DFT results

Er2CdGe2 in P4/mbm, tetragonal by r2SCAN (remark: 4f levels left out) → theoretical bandgap 0.00 eV
PrYbSe3 in Cmcm, orthorhombic by r²SCAN+rVV10 → number of electrons in occupied 5d states per Pr atom 1.8, number of electrons in occupied 5d states per Yb atom 1.9, number of electrons in occupied 4f states per Yb atom 13.3, occupied Yb 4f band centre relative to EF -1.42 eV, number of electrons in occupied 4p states per Se atom 4.6, occupied Se 4p band centre relative to EF -1.97 eV